Q: What does SevenNet-0 (machine-learned potential) give for the (100) surface of YFeF6 [C2/m] (5.2 Å film)?
A: The surface energy is 0.70 J/m2.

Q: What does DFT-PBEsol give for the tetragonal Zr5Ti4Ir4 (101) surface [I4/m] (11.9 Å thick)?
A: The surface energy is 2.06 J/m2.

Task: estimate the WC result for the rhombohedral MgNi2In4 (10-11) surface [R-3m] (11.1 Å thick) (remark: doubtful: it includes the strain energy of another functional's geometry).
Answer: surface energy 1.00 J/m2

Q: What does r2SCAN+rVV10 give for the rhombohedral MgNi4P2 (11-20) surface [R-3m] (5.6 Å thick)?
A: The surface energy is 1.71 J/m2.

Task: estimate the DFT (r2SCAN) result for the tetragonal PoGa2Se4 (100) surface [I4/m] (7.5 Å thick).
Answer: surface energy 0.24 J/m2

Q: What does PET-OMAD-S (machine-learned potential) give for the (11-20) surface of Y2PtAs2 [P63mc] (8.5 Å film)?
A: The surface energy is 1.31 J/m2.

Task: estimate the r2SCAN+D3(BJ)-ATM+SOC result for the (001) surface of CdSe [P42/mnm] (8.6 Å film) (remark: doubtful: it includes the strain energy of another functional's geometry).
Answer: surface energy 0.46 J/m2

Task: estimate the PET-OMat-S+D3(BJ) (machine-learned potential) result for the monoclinic Hg2ZnSeTe2 (010) surface [Cm] (4.4 Å thick).
Answer: surface energy 0.28 J/m2

Task: estimate the r2SCAN+rVV10 result for the (010) surface of HfNbCoSi2 [C2/m] (3.8 Å film) (remark: doubtful: it includes the strain energy of another functional's geometry).
Answer: surface energy 2.80 J/m2

Q: What does DFT-PBEsol give for the orthorhombic Fe5Ir (100) surface [Cmmm] (4.0 Å thick)?
A: The surface energy is 2.70 J/m2.

Task: estimate the MS0 result for the MoSi2-type Au2Al (101) surface (12.4 Å thick) (remark: doubtful: it includes the strain energy of another functional's geometry).
Answer: surface energy 1.39 J/m2

Task: estimate the hybrid DFT (HSE06) result for the hexagonal Nb2RuCo3 (10-10) surface [P6_3/mmc] (12.4 Å thick) (remark: doubtful: it includes the strain energy of another functional's geometry).
Answer: surface energy 2.24 J/m2

Task: estimate the PET-OMat-S (machine-learned potential) result for the (10-10) surface of V2Mo3Cr4 [P-3m1] (7.3 Å film).
Answer: surface energy 3.10 J/m2

Q: What does DFT (r2SCAN) give for the (11-20) surface of Ti2GaC MAX phase [P63/mmc] (4.6 Å film)?
A: The surface energy is 2.50 J/m2.

Task: estimate the DFT (r2SCAN) result for the orthorhombic Fe3Ni4 (010) surface [Immm] (8.8 Å thick).
Answer: surface energy 2.62 J/m2

Task: estimate the SevenNet-0 (machine-learned potential) result for the rhombohedral Sr2MgZn (11-20) surface [R3m] (4.7 Å thick).
Answer: surface energy 0.36 J/m2

Q: What does HSEsol give for the monoclinic LaAgCu (110) surface [C2/m] (7.7 Å thick) (remark: doubtful: it includes the strain energy of another functional's geometry)?
A: The surface energy is 1.27 J/m2.

Q: What does SCAN+rVV10 give for the hexagonal LuTeH (11-20) surface [P-6m2] (3.9 Å thick) (remark: doubtful: it includes the strain energy of another functional's geometry)?
A: The surface energy is 0.64 J/m2.

Task: estimate the r2SCAN+SOC result for the hexagonal Ti3Ir2Ge3 (10-10) surface [P-62m] (12.2 Å thick).
Answer: surface energy 2.12 J/m2

Task: estimate the HISS result for the orthorhombic VPd5 (010) surface [Cmmm] (5.7 Å thick) (remark: doubtful: it includes the strain energy of another functional's geometry).
Answer: surface energy 1.27 J/m2

Q: What does DFT-PBEsol give for the trigonal Li2BaSrBi2 (11-20) surface [P-3m1] (7.4 Å thick)?
A: The surface energy is 0.66 J/m2.

Task: estimate the HSE03 result for the rhombohedral Y4CuZn2Ga (11-20) surface [R-3m] (9.9 Å thick) (remark: doubtful: it includes the strain energy of another functional's geometry).
Answer: surface energy 1.12 J/m2

Task: estimate the DFT-PBEsol result for the tetragonal Pt5Cu4 (100) surface [I4/mmm] (12.1 Å thick).
Answer: surface energy 1.95 J/m2

Q: What does BLYP give for the orthorhombic Ga3Al2P4Sb (010) surface [Imm2] (7.9 Å thick) (remark: doubtful: it includes the strain energy of another functional's geometry)?
A: The surface energy is 0.56 J/m2.